Computed values

crystal  space group  functional  remark  alloy formation enthalpy from the R-3m parent compounds InBiO2 and InSbO2 [meV atom⁻¹]
In2BiSbO4  P2/m, #10  RPA@r2SCAN  -  5.822
In4Bi3SbO8  R-3m, #166  TM  doubtful: it includes the strain energy of another functional's geometry  -2.350
In4BiSb3O8  R-3m, #166  TM  doubtful: it includes the strain energy of another functional's geometry  -1.725